Within HSE06, missing O atom with H added, near the boundary of amorphous SiO2 on amorphous InGaZnO4 (model 2) (6.6 Å into the amorphous InGaZnO4 from interface 1) (remark: one site in one model; a nearby site is lower; a lower state of another sort isn't counted; a lower structure may be missing; the passivant doesn't stay bonded at the defect; includes a wider rearrangement of the stack; its depth differs with its charge; not checked against measurements) is found to have a binding energy Eb referenced to an isolated H atom, positive for a bound state, for the Fermi level at the valence band maximum of amorphous InGaZnO4 of 7.09 eV and an Eb(H) at EF = midgap of a-InGaZnO4 (vs. free H atom, Eb > 0 means bound) of 5.77 eV.
Within HISS, near-interfacial V_O defect with one H atom added, a-Al2O3 on a-InGaZnO4 (2.0 Å into the amorphous Al2O3 from interface 2) (remark: one site in one model; a lower structure may be missing; the passivant doesn't stay bonded at the defect; a nearby site is lower; a lower state of another sort isn't counted; includes a wider rearrangement of the stack; not checked against measurements) is found to have a binding energy Eb referenced to an isolated H atom, positive for a bound state, for the Fermi level at the valence band maximum of amorphous InGaZnO4 of 5.90 eV, an Eb(H) at EF = midgap of a-InGaZnO4 (vs. free H atom, Eb > 0 means bound) of 4.13 eV and a dissociation energy for release of a free H atom, EF = E_CBM of a-InGaZnO4 of 2.35 eV.